DFT results

Q: What does PET-OMat-S (machine-learned potential) give for Sc₃In₂Al₃N₈ (scandium indium aluminum nitride) (C2/m) (shear strain of +1.12% between the [100] and [010] directions)?
A: The energy relative to the unstrained cell is 0.653 meV/atom and the shear stress is 1.750 GPa.

Task: estimate the PET-MAD-S 1.6 (machine-learned potential) result for GeN₄Si₂ (Pm) (+3% biaxial strain parallel to (001), zero out-of-plane strain).
Answer: energy relative to the unstrained cell 31.39 meV/atom and mean in-plane stress, positive in tension 14.37 GPa

Q: What does GFN1-xTB (tight binding) give for GeSi (P3m1) (+0.8% equibiaxial strain in (0001))?
A: The energy relative to the unstrained cell is 1.464 meV/atom and the mean in-plane stress, positive in tension is 1.256 GPa.

Q: What does PBE0 give for pre-perovskite PbTiO3 (I4/m) (-0.75% biaxial strain in the (110) plane) (remark: doubtful: it includes the strain energy of another functional's geometry)?
A: The energy relative to the unstrained cell is -1.146 meV/atom.

Q: What does DFT (PBEsol) give for Pb₄S₃Se (R3̄m) (-2% equibiaxial strain in (0001))?
A: The energy relative to the unstrained cell is 5.375 meV/atom and the mean in-plane stress, positive in tension is -1.611 GPa.

Q: What does DFT (PBE) give for GaAlAsSb (Pmm2) (-1% uniaxial strain along [100])?
A: The energy relative to the unstrained cell is 0.813 meV/atom and the uniaxial stress, positive in tension is -0.923 GPa.

Q: What does DFT (PBEsol) give for ZrPtSi (Pnma) (+2.25% biaxial strain in the (001) plane, other dimensions held)?
A: The energy relative to the unstrained cell is 21.52 meV/atom and the mean in-plane stress, positive in tension is 9.053 GPa.

Task: estimate the TPSS result for wurtzite beryllium oxide (P6₃mc) (shear strain of +2.25% between the [0001] and [112̄0] directions).
Answer: energy relative to the unstrained cell 1.516 meV/atom and shear stress 3.076 GPa

Task: estimate the r2SCAN+D3(BJ)-ATM result for NaGe2N3 (Cmc21) (-2.25% uniaxial strain along [010]).
Answer: energy relative to the unstrained cell 4.162 meV/atom and uniaxial stress, positive in tension -4.859 GPa

Q: What does PET-OMat-S (machine-learned potential) give for a sheet of MoS₂Te₂W (biaxially strained in plane by +4%)?
A: The energy relative to the unstrained cell is 34.90 meV/atom and the mean in-plane stress, positive in tension is 3.793 N/m.

Task: estimate the DFT (r2SCAN) result for tetragonal silicon disulfide (-0.75% equibiaxial strain in (001)).
Answer: energy relative to the unstrained cell 0.249 meV/atom and mean in-plane stress, positive in tension -0.192 GPa

Task: estimate the rigid-ion Morse (force field) result for Ba₂TiSnO₆ (barium titanium tin oxide) (P4/mmm) (-1.2% equibiaxial strain in (001)).
Answer: energy relative to the unstrained cell 3.200 meV/atom and mean in-plane stress, positive in tension -3.244 GPa